Simulation summary

monoclinic P₂S₇ in P2₁/c was studied in r2SCAN+rVV10, where its per-atom electron population of the occupied P(3p) states equals 2.8, its per-atom electron population of the occupied S(3p) states equals 4.3 and its occupied S 3p band center relative to the valence band maximum equals -2.77 eV.
Y4GePTe2 in P2/m was studied in r2SCAN+rVV10, where its volume equals 26.5 Å^3/atom.
Within r²SCAN, orthorhombic gadolinium sulfide (Gd₂S₃) in Pnma is found to have a hole eff. mass (c direction) of 1.0 mₑ, a b-axis hole effective mass of 1.1 mₑ and a hole effective mass along the a axis of 1.2 mₑ.
Within r²SCAN, tetragonal hafnium bismuth antimonide (Hf₂BiSb) in P4mm is found to have a N(E_F) including spin-orbit coupling of 0.59 per eV per atom.
tetragonal barium bismuth oxide (Ba₁₀Bi₄O₃) in I4/mmm was studied in r2SCAN+rVV10, where its Fermi-level DOS projected onto Ba 5d orbitals (per eV per Ba atom) equals 0.68, its Fermi-level DOS projected onto Bi 6s orbitals (per eV per Bi atom) equals 0.007, its Fermi-level DOS projected onto Bi 6p orbitals (per eV per Bi atom) equals 0.080 and its Fermi-level DOS projected onto O 2p orbitals (per eV per O atom) equals 0.013.
Within r²SCAN, LaCu4Ga6 in P-6m2 is found to have an ε″ (interband, 3 eV) of 14 and an ε″ (interband, 5 eV) of 7.4.
Within r²SCAN, Ag2Rh3O8 in C2/m is found to have a NN Rh–O separation of 1.94 Å and a NN Ag–O separation of 2.20 Å.
NiSO4·H2O in C2/c was studied in r2SCAN+U shifted to the HSE06 gap, where its n at 589 nm along the indicatrix axis 51° from the crystallographic c axis equals 1.64, its refractive index along the b axis at 589 nm equals 1.66 and its RI at 589 nm (vibration direction 24° from a) equals 1.70.
monoclinic lithium rhodium protactinium sulfide (Li₃Rh₂PaS₆) in C2/m was studied in HSE06, where its calculated band gap E_g equals 0.00 eV.
TbZn2 in Imma was studied in r²SCAN, where its hyperbolic spectral bandwidth Δ(ħω) equals 0.00 eV and its avg. Im ε_inter for λ from 800 to 2500 nm equals 38.
Within r2SCAN+rVV10, tetragonal Ag₃S₄Te in I4̄2m is found to have an ε″ (interband, 3 eV) of 7.1 and an ε″ (interband, 5 eV) of 3.5.
trigonal lithium lead bismuth chloride (LiPbBiCl₆) in P3̄1c was studied in r2SCAN shifted to the HSE06 gap+SOC, where its long-wavelength limit of the optical refractive index n_∞ equals 2.10, its electronic dielectric constant equals 4.40, its refractive index at a wavelength of 589 nm equals 2.22, its long-wavelength birefringence equals 0.022, its birefringence at a wavelength of 589 nm equals 0.019 and its threshold energy for direct absorption of 1 per micrometer equals 2.81 eV.
monoclinic CrPS₂Se₂ in C2/m was studied in r2SCAN+rVV10, where its volume equals 21.9 Å^3/atom.
Within r2SCAN+U, trigonal nickel palladium plutonium oxide (NiPdPuO₆) in P3̄1c is found to have an electric field gradient V_zz at Ni of -0.49 ×10²¹ V/m², an asymmetry parameter of the electric field gradient at Ni of 0.00, an absolute value of eQV_zz/h at the nickel nucleus of 1.92 MHz, a highest Ni NQR frequency of 0.959 MHz, an electric field gradient V_zz at O of 10.5 ×10²¹ V/m² and an asymmetry parameter of the electric field gradient at O of 0.98.
triclinic CuFe₃Mn₂O₂₄P₆ in P1 was studied in HSE06, where its calculated band gap E_g equals 1.53 eV.
monoclinic Pd-Sn compound Pd₇Sn₃ in C2/m was studied in r²SCAN, where its ε″ (interband, 0.5 eV) equals 50, its ε″ (interband, 0.75 eV) equals 38, its ε″ (interband, 1 eV) equals 32, its ε″ (interband, 1.25 eV) equals 28, its ε″ (interband, 1.5 eV) equals 25 and its ε″ (interband, 2 eV) equals 18.